{"formula": "La5Lu3Si8O28", "sg": "No. 1", "xc": "AM05", "hole conductivity effective mass (directional harmonic mean) [m_e]": 5.212}
{"formula": "Ni7As2Te", "sg": "I4/mmm", "case": "Zn substituting for Ni (12-fold site), 14.3% Zn", "xc": "r2SCAN+SOC", "mean density of states in a window of roughly ±0.4 eV centred on E_F [states/eV per atom]": 0.693}
{"formula": "ZrRh2", "sg": "No. 62", "case": "(100) slab, thickness t = 8.3 Å", "xc": "DFT-HSE06", "mean density of states in a window of roughly ±0.2 eV centred on E_F [states/eV per atom]": 0.445}
{"formula": "Sc3PtNi2", "sg": "P4/mmm", "xc": "MACE-MPA-0 (machine-learned potential)", "bulk modulus [GPa]": 115}